Calculations on BaSrTi2O6 (space group P4/mmm) with r2SCAN (remark: doubtful: it includes the strain energy of another functional's geometry) yield an E_f of -3.44 eV per atom. With PBE, we obtain for Cd2MgSe3 (space group P3m1) (P3m1 atomic arrangement with 33% mixed pairs) a unit-cell parameter a of 4.344 Å, a length of lattice vector c of 21.19 Å, a volumetric mass density of 4.663 g/cm³ and an average nearest-neighbor distance ⟨dNN⟩ of 2.641 Å. Calculations on a 2D sheet of SnCuO2 (under an in-plane biaxial strain of -0.75%) with PBEsol (remark: doubtful) yield a density of states N(E) averaged over approximately EF ± 0.2 eV of 0.229 states/eV per atom. With PBEsol, we obtain for LaNi2Ge2 (space group I4/mmm) an E_f of -0.72 eV per atom.